DFT results

Within r2SCAN meta-GGA, Ag2AlBO4 in I-4 is found to have a m_n* parallel to the (001) plane of 0.39 m_0 and an electron mass parallel to the c-axis of 0.46 m_0.
monoclinic BiIn₂GaSe₆ in C2/c was studied in r²SCAN+rVV10, where its m_e*[010] equals 0.31 m_0, its electron mass parallel to the c-axis equals 0.34 m_0 and its effective electron mass along a* equals 2.2 m_0.
Within r²SCAN+rVV10, orthorhombic Ag₃AsSe₄ in Pmn2₁ is found to have an effective electron mass in the a direction of 0.14 m_0, a m_e*[010] of 0.17 m_0 and an electron mass parallel to the c-axis of 0.17 m_0.
Within r²SCAN+rVV10, orthorhombic CsNaPtAs₂ in Cmcm is found to have an effective electron mass in the a direction of 0.41 m_0, an electron mass parallel to the c-axis of 2.1 m_0 and a m_e*[010] of 5.1 m_0.
triclinic C₁₂H₈N₆O₂S₂ in P-1 was studied in r²SCAN+rVV10, where its electron mass parallel to the c-axis equals 1.3 m_0.
Pd2ZrO6 in P-31m was studied in r2SCAN meta-GGA, where its m_n* parallel to the (001) plane equals 1.3 m_0 and its electron mass parallel to the c-axis equals 0.77 m_0.
CdGeN2 in Pna21 was studied in r2SCAN meta-GGA, where its electron mass parallel to the c-axis equals 0.16 m_0, its m_e*[010] equals 0.16 m_0 and its effective electron mass in the a direction equals 0.17 m_0.
monoclinic Cs₂Pd(N₃)₄ in P2₁/c was studied in r2SCAN meta-GGA, where its effective mass of electrons at an angle of 15° to the crystallographic a axis equals 8.6 m_0, its m_e*[010] equals 9.0 m_0 and its electron effective mass at 15° from the normal to the ab plane equals 48 m_0.
Fr2AsCl5 in I4mm was studied in r²SCAN+rVV10, where its m_n* parallel to the (001) plane equals 1.9 m_0 and its electron mass parallel to the c-axis equals 1.9 m_0.
Within r2SCAN meta-GGA, triclinic CdC₇H₂O₆·3H₂O in P1 is found to have an effective electron mass at 15° to the [1−10] direction of 3.2 m_0, an effective electron mass at 20° to the [110] direction of 10 m_0 and an electron effective mass at 13° from the normal to the ab plane of 11 m_0.
Within r²SCAN+U, tetragonal Ba₃MnO₅ in I4/mcm is found to have an electron mass parallel to the c-axis of 39 m_0.
Cu3VTe2Se2 in Cmm2 was studied in r2SCAN meta-GGA, where its effective electron mass in the a direction equals 1.6 m_0, its m_e*[010] equals 2.0 m_0 and its electron mass parallel to the c-axis equals 2.8 m_0.